monoclinic Rh1 Sn1 Y2 (space group P21/m, #11), (100) face, 11.6 Å slab by HISS (remark: doubtful: it includes the strain energy of another functional's geometry) → surface formation energy 1.1 J/m2
hexagonal Ag2 As1 Ba2 Sb1 (space group P-6m2, #187), (11-20) face, 4.7 Å slab by HISS (remark: doubtful: it includes the strain energy of another functional's geometry) → surface formation energy 0.7 J/m2
FeSb2 (space group Pnnm), (010) surface, 9.6 Å film by PET-OMat-S (machine-learned potential) → surface formation energy 0.9 J/m2
tetragonal Mo5 Ta4 (space group I4/mmm, #139), (110) face, 6.8 Å slab by rev-vdW-DF2 (remark: doubtful: it includes the strain energy of another functional's geometry) → surface formation energy 3.1 J/m2
rhombohedral Ba1 Ge1 Rh1 Sr1 (space group R3m, #160), (11-20) face, 4.3 Å slab by HSEsol+SOC (remark: doubtful: it includes the strain energy of another functional's geometry) → surface formation energy 0.6 J/m2
Sc3Zr2Co2 (space group C2/m), (001) surface, 7.4 Å film by r2SCAN → surface formation energy 1.5 J/m2
tetragonal Ag3 Pt2 (space group P42/m, #84), (001) face, 8.0 Å slab by r2SCAN+SOC (remark: doubtful: it includes the strain energy of another functional's geometry) → surface formation energy 1.5 J/m2
orthorhombic Hf2 Mg1 O5 (space group Cmcm, #63), (001) face, 10.4 Å slab by PBEsol → surface formation energy 1.8 J/m2
tetragonal Mg1 Pd2 Zr1 (space group P4/mmm, #123), (110) face, 9.1 Å slab by r2SCAN → surface formation energy 1.3 J/m2
hexagonal In1 N2 Sb1 Ti4 (space group P-6m2, #187), (11-20) face, 7.9 Å slab by r2SCAN → surface formation energy 1.5 J/m2
hexagonal Co3 Ni3 Pt1 (space group P63/m, #176), (0001) face, 4.1 Å slab by r2SCAN → surface formation energy 2.0 J/m2
rhombohedral Co3 Fe2 Ni2 (space group R3m, #160), (11-20) face, 3.7 Å slab by EAM (force field) → surface formation energy 2.1 J/m2
tetragonal Nb4 Ta1 (space group I4/m, #87), (001) face, 9.8 Å slab by r2SCAN+D3(BJ)-ATM → surface formation energy 2.8 J/m2
rhombohedral Ag2 Cu3 (space group R-3m, #166), (10-11) face, 4.7 Å slab by vdW-DF-cx (remark: doubtful: it includes the strain energy of another functional's geometry) → surface formation energy 1.7 J/m2
Cd4SSe2Te (space group I-42m), (100) surface, 12.2 Å film by PBEsol (remark: doubtful: the cell's symmetry or starting geometry may have kept it from a lower structure) → surface formation energy 0.7 J/m2
monoclinic Mg3 S5 Se1 Zn3 (space group Cm, #8), (010) face, 5.9 Å slab by PET-OMat-S (machine-learned potential) → surface formation energy 0.5 J/m2
tetragonal Al4 Co1 Ir1 Ni2 (space group I4mm, #107), (100) face, 8.0 Å slab by PBEsol → surface formation energy 2.0 J/m2
CsMnVCl6 (space group P312), (11-20) surface, 9.5 Å film by r2SCAN (remark: doubtful: the reference from which the result counts may be unsound) → surface formation energy 0.1 J/m2
trigonal Ca1 O6 Ru2 (space group P-31m, #162), (11-20) face, 10.4 Å slab by SCAN+rVV10 (remark: doubtful: it includes the strain energy of another functional's geometry) → surface formation energy 1.0 J/m2
trigonal Ag3 In1 Mg2 (space group P-3m1, #164), (11-20) face, 7.0 Å slab by HSE06 (remark: doubtful: it includes the strain energy of another functional's geometry) → surface formation energy 0.8 J/m2
MnFe2Ni3 (space group Amm2), (010) surface, 6.9 Å film by PBEsol → surface formation energy 2.6 J/m2
trigonal Co2 Fe2 Ni1 Pt1 (space group P-3m1, #164), (10-10) face, 14.0 Å slab by HSE06 (remark: doubtful: it includes the strain energy of another functional's geometry) → surface formation energy 2.2 J/m2
rhombohedral Ca1 P2 Zr1 (space group R3m, #160), (11-20) face, 9.4 Å slab by LDA (remark: doubtful: it includes the strain energy of another functional's geometry) → surface formation energy 1.3 J/m2
tetragonal Mn1 Ni3 (space group I4/mmm, #139), (100) face, 5.3 Å slab by MEAM (force field) → surface formation energy 1.9 J/m2